Calculated properties

formula, case, theory, remark, Bloch character of the unfolded band at the Fermi energy [%], fraction of the band's weight on thallium at the Fermi surface [%], "projected weight of the undoped band on the atom to be replaced, at the Fermi surface [%]"
Si3Ge (P-4m2) with Tl on 3.12% of the Ge sites (3.8×10²⁰ cm⁻³), "ordered alloy, periodic array of neutral dopants, at the undoped r2SCAN lattice, no spin-orbit coupling", LAK on r²SCAN geometries, not checked against measurements, 63, 11, 1.1